amorphous 2:3:1 indium-gallium-zinc oxide, In atom (bonded to 6 O at 2.04 to 2.40 Å), defect-free, quenched sample 3
functional: r2SCAN
remark: such values missed their lab check, which had only other elements; a learned potential made the glass
quadrupole coupling constant C_Q of ¹¹⁵In: 231 MHz
quadrupolar asymmetry: 0.79

glassy In<sub>2</sub>O<sub>3</sub>, In atom (bonded to 6 O at 2.10 to 2.30 Å), defect-free, quenched sample 5
functional: HSE06 on r2SCAN geometries
remark: such values missed their lab check, which had only other elements; a learned potential made the glass
quadrupole coupling constant C_Q of ¹¹⁵In: 257 MHz

amorphous 10:1:1 indium-gallium-zinc oxide, In atom (bonded to 5 O; 2.97 Å from the defect) at interstitial H (charge -1; as a hydroxyl; nearest metals In at 2.7 Å, In at 2.8 Å, In at 2.8 Å, In at 3.0 Å and In at 3.0 Å)
functional: r2SCAN
remark: such values missed their lab check, which had only other elements; a learned potential made the glass; metals trap two of the electrons, and in HSE06 such forms are almost never as stable as charge +1; includes a lasting rearrangement of the glass
quadrupole coupling constant C_Q of ¹¹⁵In: 199 MHz
quadrupolar asymmetry: 0.35

indium gallium oxide (amorphous, 2 In per 1 Ga), In atom (bonded to 5 O at 2.02 to 2.30 Å), defect-free, quenched sample 4
functional: r2SCAN
remark: such values missed their lab check, which had only other elements; a learned potential made the glass
quadrupole coupling constant C_Q of ¹¹⁵In: -342 MHz
quadrupolar asymmetry: 0.59

indium zinc oxide (amorphous, 2 In per 1 Zn), In atom (bonded to 5 O; 3.56 Å from the defect) at an O vacancy (charge +2; the missing O was bonded to 3 In; nearest metals In at 2.0 Å, In at 2.3 Å, Zn at 3.3 Å, In at 3.3 Å and In at 3.6 Å)
functional: r2SCAN
remark: such values missed their lab check, which had only other elements; a learned potential made the glass; the structure isn't a minimum in HSE06; includes a lasting rearrangement of the glass
quadrupole coupling constant C_Q of ¹¹⁵In: 125 MHz
quadrupolar asymmetry: 0.78

indium zinc oxide (amorphous, 5 In per 1 Zn), In atom (bonded to 5 O; 3.46 Å from the defect) at interstitial H (charge -1; as a hydroxyl; nearest metals In at 2.4 Å, In at 2.7 Å, In at 2.8 Å, In at 2.8 Å and Zn at 3.2 Å)
functional: LAK on r2SCAN geometries
remark: such values missed their lab check, which had only other elements; a learned potential made the glass; it may ionize in a larger cell; metals trap two of the electrons, and in HSE06 such forms are almost never as stable as charge +1; includes a lasting rearrangement of the glass; the sign means little, as η is near 1
quadrupole coupling constant C_Q of ¹¹⁵In: -101 MHz

amorphous 3:1:2 indium-gallium-zinc oxide, In atom (bonded to 6 O; to 5 O without the defect; 3.85 Å from the defect) at an O vacancy with one H 4.0 Å away (charge -1; as H on metal; the missing O was bonded to 2 In and 2 Zn; the metals nearest to the vacant site are In at 1.3 Å, In at 1.7 Å, In at 2.8 Å, Zn at 3.8 Å and Ga at 3.8 Å)
functional: HSE06 on r2SCAN geometries
remark: such values missed their lab check, which had only other elements; a learned potential made the glass; metals trap two of the electrons, and in HSE06 such forms are almost never as stable as charge +1
quadrupole coupling constant C_Q of ¹¹⁵In: 191 MHz

melt-quenched amorphous InGaZnO<sub>4</sub> (quench rate 270 K/ps), In atom (bonded to 5 O and 1 H; to 5 O without the defect; 2.10 Å from the defect) at two interstitial H from a split H2 (charge 0; as one H on metal and a hydroxyl; the metals nearest to either H are Zn at 1.7 Å, In at 2.1 Å, Zn at 2.5 Å, Zn at 2.5 Å and In at 2.7 Å)
functional: LAK on r2SCAN geometries
remark: such values missed their lab check, which had only other elements; a learned potential made the glass
quadrupole coupling constant C_Q of ¹¹⁵In: 193 MHz

amorphous 3:1:1 indium-gallium-zinc oxide, In atom (bonded to 4 O; to 5 O without the defect; 2.28 Å from the defect) at an O vacancy (charge 0; the missing O was bonded to 2 In and 2 Zn; nearest metals Zn at 1.5 Å, In at 1.9 Å, In at 2.3 Å, Zn at 2.3 Å and Zn at 3.5 Å)
functional: HSE06 on r2SCAN geometries
remark: such values missed their lab check, which had only other elements; a learned potential made the glass; it may ionize in a larger cell
quadrupole coupling constant C_Q of ¹¹⁵In: -282 MHz

amorphous 3:2:1 indium-gallium-zinc oxide, In atom (with a share of the trapped electrons; neighbours O at 2.13, 2.19 and 2.25 Å; nearest metal In at 2.90 Å; 4.35 Å from the defect) at interstitial H (charge -1; as a hydroxyl; nearest metals In at 2.6 Å, Zn at 2.6 Å, In at 2.7 Å, Ga at 2.8 Å and Ga at 3.0 Å)
functional: HSE06 on r2SCAN geometries
remark: such values missed their lab check, which had only other elements; a learned potential made the glass; it may ionize in a larger cell; metals trap two of the electrons, and in HSE06 such forms are almost never as stable as charge +1
quadrupole coupling constant C_Q of ¹¹⁵In: -335 MHz
quadrupolar asymmetry: 0.69

amorphous 2:1:1 indium-gallium-zinc oxide, In atom (bonded to 6 O; 3.69 Å from the defect) at an O vacancy (charge 0; the missing O was bonded to 1 In, 2 Ga and 1 Zn; nearest metals Ga at 1.6 Å, Ga at 1.6 Å, In at 2.2 Å, Zn at 2.4 Å and In at 3.7 Å)
functional: HSE06 on r2SCAN geometries
remark: such values missed their lab check, which had only other elements; a learned potential made the glass
quadrupole coupling constant C_Q of ¹¹⁵In: -227 MHz

indium zinc oxide (amorphous, 1 In per 2 Zn), In atom (neighbours O at 2.09, 2.17, 2.17, 2.17 and 2.39 Å; H at 1.92 Å; nearest metal Zn at 2.86 Å; 1.92 Å from the defect) at interstitial H (charge -1; as H on metal; nearest metals In at 1.9 Å, In at 2.0 Å, Zn at 2.8 Å, In at 2.9 Å and Zn at 3.1 Å)
functional: LAK on r2SCAN geometries
remark: such values missed their lab check, which had only other elements; a learned potential made the glass; usually not the lowest form at this charge; the sign means little, as η is near 1
quadrupole coupling constant C_Q of ¹¹⁵In: -181 MHz
quadrupolar asymmetry: 0.90